Q: What does PBEsol give for Ti$_2$CdC in P6$_3$/mmc, hexagonal (r2SCAN-optimized geometry)?
A: The specific Sharvin conductance, (0001) plane is 0.244 ×10¹⁵ S/m², the specific Sharvin conductance, (10-10) plane is 0.651 ×10¹⁵ S/m², the specific Sharvin conductance, (11-20) plane is 0.630 ×10¹⁵ S/m² and the specific Sharvin conductance, (10-11) plane is 0.643 ×10¹⁵ S/m².

Task: estimate the LC-ωPBE-D3(BJ)/SMD//B3LYP-D4 result for Si–N bond cleavage in the silicon nitride cluster model Si(NHSiH$_3$)$_2$F-NHSiH$_3$ by HF with acetic acid in aqueous solution (extra explicit H2O: 3, etchant: 1 mol/L, preassociated, mechanism: associative) (remark: this method missed its lab check; in ωB97M-V/SMD it lies below a neighboring minimum, so is no barrier from that side).
Answer: free energy of the hydrogen-transfer transition state TS2 with respect to the isolated reactants at 25 °C 20.5 kJ mol⁻¹

Q: What does ωB97X-D3(BJ) give for gaseous SiCl2(OCH3)(CH2CH2CH3)?
A: The total dipole moment is 1.22 D.

Task: estimate the r2SCAN+rVV10 + spin-orbit coupling result for C substitutional at the O site of freestanding single-layer SnO (remark: such values missed their lab check).
Answer: trap level E$_t$ − E$_v$ (0/-1) 1.50 eV, trap depth E$_c$ − E$_t$ (0/-1) 1.91 eV, (0/-1) charge transition level relative to the vacuum level -4.36 eV, trap level E$_t$ − E$_v$ (-1/-2) 2.79 eV, trap depth E$_c$ − E$_t$ (-1/-2) 0.62 eV and (-1/-2) charge transition level relative to the vacuum level -3.07 eV

Q: What does PBE0-D3(BJ)//ωB97X-D3(BJ) give for gaseous SiFI3 (name: fluorotriiodosilane) (remark: not checked against measurements)?
A: The VEA is 0.61 eV, the AEA is 1.70 eV and the first VDE of the corresponding monoanion is 2.72 eV.

Task: estimate the harmonic transition-state theory on rev-vdW-DF2 result for conversion of the ring species cyclo[C(CHCH$_3$)CHCHCHCH]* to cyclo[C(CHCH$_2$)CHCHCHCH]* with release of H* onto Mo(110) (remark: this method missed its lab check on barriers).
Answer: log10 k$_{fwd}$ (s⁻¹) at 200 °C 10.6, log10 k$_{fwd}$ (s⁻¹) at 300 °C 11.0, log10 k$_{fwd}$ (s⁻¹) at 400 °C 11.3, log10 of the backward rate constant in site⁻¹ s⁻¹ at 300 °C and unit coverages 3.7 and common logarithm of the reaction probability per molecule striking the surface from the gas at 300 °C 0.0

Task: estimate the rev-vdW-DF2//r2SCAN+rVV10 result for the reaction O-H* + MoO2Cl2 → O-MoO2Cl* + HCl at a full inhibitor layer of (dimethylamino)trimethylsilane (bound by SiMe3(NMe2) + H* → SiC3H9* + C2H7N; 3.0 per nm²) on hydroxylated monoclinic ZrO$_2$(-111) with 4.5 bridging OH nm⁻² (in-plane cell area 1.33 nm²) (remark: not checked against measurements).
Answer: net reaction energy with reactants and products at infinite separation 0.59 eV

Task: estimate the scalar-relativistic r2SCAN result for the isolated neutral Ne–Ru diatomic system (sign convention: + for a positive Ru end, state: lowest found).
Answer: dipole moment μ at an interatomic distance of 1.8 Å -3.01 D, dipole moment μ at an interatomic distance of 2 Å -2.31 D, dipole moment μ at an interatomic distance of 2.2 Å -1.75 D, dipole moment μ at an interatomic distance of 2.4 Å -1.29 D, dipole moment μ at an interatomic distance of 2.6 Å -0.93 D and dipole moment μ at an interatomic distance of 2.8 Å -0.65 D

Q: What does PBEsol give for BaTiO$_3$ in the perovskite structure with 1 Al and 1 F substituting for Ti and O, respectively, per 8 f.u. (most favorable arrangement found, cell and ions relaxed, space group Cm (No. 8), referred to pseudo-cubic axes a ≤ b ≤ c) (remark: not checked against measurements; includes local shifts around the defects)?
A: The average polar displacement of Ti along a is 0.037 angstrom, the mean polar displacement Δ_Ti along b is 0.037 angstrom and the mean Ti polar displacement along the c axis is 0.158 angstrom.

Q: What does r2SCAN+rVV10//rev-vdW-DF2 give for TiCl$_4$/C54-TiSi$_2$(111) (Si-terminated) (remark: the same calculation in rev-vdW-DF2 missed its lab check)?
A: The surface binding energy of the adsorbate, E$_b$ (negative if bound) is -0.77 eV and the formation energy referenced to solid Ti and gas-phase HCl and H$_2$ is -5.81 eV.

Q: What does LAK on r2SCAN geometries give for an In atom (bonded to 5 O; 3.29 Å from the defect) at interstitial H (charge -1; as H on metal; nearest metals Ga at 1.6 Å, Ga at 2.3 Å, Zn at 2.6 Å, Zn at 3.1 Å and Zn at 3.3 Å) in a-InGaZnO (In:Ga:Zn = 1:3:6) (remark: such values missed their lab check, which had only other elements; a learned potential made the glass; usually not the lowest form at this charge)?
A: The C_Q(¹¹⁵In) is 179 MHz.

Task: estimate the r²SCAN result for vacancy-assisted diffusion of substitutional silver on iridium sites in iridium (path: the lowest for long-range travel) (remark: the same calculation in PBEsol missed its lab check).
Answer: migration volume (positive if pressure raises the barrier) 3.5 Å3, dE_m/dε for in-plane biaxial strain, (111) plane (ε > 0 in tension, min. over orientations) -168 meV/%, strain derivative of the migration barrier for biaxial strain in the (111) plane (tensile positive), maximum over orientations -77 meV/%, minimum strain derivative of the migration barrier over orientations, uniaxial stress along [100] (tensile strain positive) -192 meV/% and (∂E$_m$/∂ε)_max over orientations, uniaxial stress along [100], tension positive 57 meV/%

Task: estimate the CCSD(T)//ωB97X-D3(BJ) result for the reaction RuO$_2$I(g) + e⁻ → RuO$_2$(g) + I⁻(g) (remark: not checked against measurements; some of this molecule's thresholds have a large triples correction).
Answer: thermochemical threshold at 0 K -0.66 eV

Q: What does r2SCAN on HSE06 geometries give for a vacant germanium site in zincblende SiGe in F-43m, cubic (an ordered alloy, charge -2, spin 1, about D2d symmetry, nucleus: Si with 4 Ge at 2.40 to 2.41 Å, 4.19 Å from the atom with the most spin, mean of 8 alike) (remark: a lower, rearranged state exists; the state is in doubt; the isotropic part lacks core polarization)?
A: The A$_{iso}$(²⁹Si) is -6.93 MHz and the axial component b of the ²⁹Si hyperfine tensor (A∥ = a + 2b) is -1.19 MHz.

Q: What does HSE06 on r2SCAN geometries give for a Ga atom (neighbours O at 1.84, 1.85, 1.99 and 2.10 Å; nearest metal In at 2.98 Å; 2.04 Å from the defect) with the most spin in its sphere at an O vacancy (charge +1; the missing O was bonded to 2 In and 1 Ga; nearest metals Ga at 2.0 Å, In at 2.3 Å, In at 2.6 Å, Zn at 2.8 Å and In at 3.1 Å) in amorphous InGaZnO4 (cooled at 270 K/ps) (remark: not checked against measurements; a learned potential made the glass; this method's Ga and In couplings were 30 to 70% too small in two measured radicals; the isotropic part lacks core polarization; this form is never the stable one in HSE06)?
A: The A$_{iso}$(⁶⁹Ga) is 872 MHz, the principal hyperfine parameter A$_{ii}$(⁶⁹Ga), smallest by absolute value is 844 MHz, the ⁶⁹Ga hyperfine principal value (intermediate in magnitude) is 844 MHz and the principal value of A(⁶⁹Ga) with the largest magnitude is 928 MHz.

Q: What does rev-vdW-DF2 give for Al(C$_2$H$_5$)$_3$F dissociation into Al(C$_2$H$_5$)$_2$F and C$_2$H$_5$ on the Al-terminated (110) surface of γ-TiAl (remark: this method missed its lab check)?
A: The barrier height from the adsorbed reactant to the transition state is 0.66 eV.

Q: What does rev-vdW-DF2 give for loss of one H from SiHOC(CF$_3$)(CHC(CF$_3$)(O))* to form SiOC(CF$_3$)(CHC(CF$_3$)(O))* and H* on rhodium (111) (remark: this method missed its lab check)?
A: The barrier height from the adsorbed reactant to the transition state is 0.16 eV.

Q: What does HSE06 ΔSCF on r2SCAN+rVV10 geometries give for an N atom (bonded to H and 2 C, and to Al of the surface) of intact adsorbed HNEt2 on am-Al$_2$O$_3$ with a surface OH concentration of 7.2 per nm² (adsorbate coverage of 0.90 per nm²) (remark: not checked against measurements; one small patch, and a learned potential made the glass; the surface is metastable, as it has a lower form)?
A: The core-level N 1s binding-energy shift (relative to N bonded to H and 2 C in gaseous HNEt2) is 1.27 eV.

Q: What does PBEsol give for wurtzite GaN co-doped with Zn (8.33% of cation sites) and Nb (4.17% of cation sites) (stress-free, Ga$_{42}$Zn$_4$Nb$_2$N$_{48}$ SQS supercell, one configuration) (remark: the same calculation in r2SCAN+rVV10 missed its lab check)?
A: The ε$_{xx}$^∞ (x ⊥ c) is 6.19 and the ε$_∞$,∥ is 6.40.

Task: estimate the r2SCAN+rVV10 result for the band of the skeletal bend at N bonded to two C and Hf (mixed with the skeletal bend at Hf bonded to three N and Si; the higher in wavenumber of 2 such; 2 modes per cell) at the reacting site after the step Si-H* + Hf(NEtMe)4 → Si-Hf(NEtMe)3* + HNEtMe on Si(100)-(2×1), with one H on each dimer atom (1.2 nm² cell) (remark: the product may have lower forms).
Answer: harmonic wavenumber of the lowest mode in the band 425 cm^-1, upper end of the band's harmonic frequency range 434 cm^-1, ω$_{harm}$ for an E-field along the surface normal 433 cm^-1 and harmonic frequency ω as probed by a surface-parallel IR field 425 cm^-1

Task: estimate the optB88-vdW//r2SCAN+rVV10 result for tetrakis(dimethylamido)hafnium adsorbed on a full inhibitor layer of trimethylamine (bound by NMe3 → C3H8N* + ½ H2; 3.4 per nm²), less one molecule per cell, on clean W(110) (in-plane cell area 1.48 nm²) (remark: not checked against measurements).
Answer: molecular adsorption energy, E(surface + molecule) − E(surface) − E(molecule) -1.01 eV

Task: estimate the r2SCAN on HSE06 geometries result for a defect pair of a silicon substitutional on hafnium and an interstitial hydrogen atom in monoclinic hafnia (charge 0, spin 1/2, about C1 symmetry, nucleus: O with 1 Si at 1.67 Å and 2 Hf at 2.13 to 2.18 Å, 1.67 Å from the atom with the most spin) (remark: this charge is never the stable one; in a test radical the isotropic part was over 25% off the all-electron value).
Answer: isotropic ¹⁷O hyperfine constant A$_{iso}$ -59.0 MHz and oxygen-17 anisotropic hyperfine constant b, defined by A∥ = a + 2b -13.1 MHz

Task: estimate the harmonic transition-state theory on r2SCAN+rVV10//rev-vdW-DF2 result for the reaction AlH(Me-amd)* → Al(Me-amd)* + H* on Ru(0001) (Me-amd: N,N'-dimethylacetamidinate) (remark: the same calculation in rev-vdW-DF2 missed its lab check on barriers).
Answer: log10 k$_{fwd}$ (s⁻¹) at 200 °C 11.9, log10 k$_{fwd}$ (s⁻¹) at 300 °C 11.5 and log10 k$_{fwd}$ (s⁻¹) at 400 °C 11.2

Q: What does HISS give for interstitial H in amorphous Ga2O3 (180-atom sample no. 5, Fermi level at the conduction band minimum, against ½H2) (remark: a learned potential made the glass; not checked against measurements; includes a lasting rearrangement of the glass)?
A: The minimum E$_{form}$ over sites (q = -1, hydroxyl next to 2 trapped electrons) is -1.00 eV.